formula; space group; functional; result
Tl2Te5; I4/m; PET-OMat-S (machine-learned potential); "modulus of rigidity (Hill average) 10.54 GPa; VRH Young's modulus 26.33 GPa; c11 29.01 GPa; c12 3.90 GPa; c13 14.39 GPa; c33 44.59 GPa"
Mg3CdZn2O6; Cm; MACE-MPA-0 (machine-learned potential); "modulus of rigidity (Hill average) 36.38 GPa; VRH Young's modulus 98.29 GPa"
Ca6AuMg; C2/m; PET-OMAD-S (machine-learned potential); "modulus of rigidity (Hill average) 11.86 GPa; VRH Young's modulus 30.14 GPa"
InGa2Sb3; P3m1; DFT-LDA; "modulus of rigidity (Hill average) 25.80 GPa; VRH Young's modulus 66.21 GPa; c11 87.48 GPa; c12 32.96 GPa; c13 30.58 GPa; c33 95.31 GPa"